derived from HSE06 under pressure (with r2SCAN+rVV10's cells and pressures) gives rhombohedral RbTbO2 [#166] (remark: 4f levels left out) a magnitude of the HSE06 bandgap deformation potential aV of 0.85 eV.
r2SCAN+DMFT at 600 K with a fixed double counting, paramagnetic predicts that tetragonal ZrNbGa [#139] has an energy gap from paramagnetic DMFT of 0.0 eV, a DFT+DMFT mass enhancement factor of 1.05, a Sommerfeld parameter γ per f.u. in dynamical mean-field theory (DMFT) of 6.6 mJ/(mol K²), a largest instantaneous local magnetic moment along one axis from DMFT of 1.71 μB and a DMFT long-time local moment along one axis in the paramagnetic state, maximum over sites of 0.10 μB.
DFT (r2SCAN) predicts that hexagonal ZrTiAl [#194] has a magnetic moment per atom of 0.0 μB per atom.
DFT (r2SCAN) gives ZnBeSi2N4 [I-4] a V/N of 9 Å3/atom.
HSEsol predicts that sphalerite (ZnS) has a magnetic moment per atom of 0.0 μB per atom.
DFT (r2SCAN) predicts that BaPt2In4 [Pnma] has a magnetic moment per atom of 0.0 μB per atom.
DFT (r2SCAN) predicts that C14 ZrFe2 (0001) has a surface energy per unit area of 2.4 J/m².
DFT (r2SCAN) gives NiAs-type NiBi [#194] a density ρ of 11.56 g/cm³, an E_coh of 3.44 eV per atom and a DOS(EF) of 0.63 per eV per atom.
AMSET (on r2SCAN's bands) predicts that orthorhombic Sr2CdAs2 [#36] has an electron mobility μn in the solar cell of 241.2 cm2/V·s and a μh in the photovoltaic cell of 54.9 cm2/V·s.
DFT (r2SCAN) predicts that hexagonal VGe2 [#180] has a density ρ of 7.52 g/cm³, a signed distance to the hull of all other phases (positive above) of 95 meV per atom, an E_coh of 4.27 eV per atom and a DOS(EF) of 0.38 per eV per atom.
hybrid DFT (HSE06) predicts that triclinic Sb8Se3S9 [#2] has a calculated smallest valence-to-conduction band separation at the same k-point of 1.81 eV.
DFT (r2SCAN) predicts that monoclinic Zr4Co2In5 [#10] has a density ρ of 7.86 g/cm³, a signed distance to the hull of all other phases (positive above) of -8 meV per atom, an E_coh of 4.42 eV per atom and a DOS(EF) of 0.34 per eV per atom.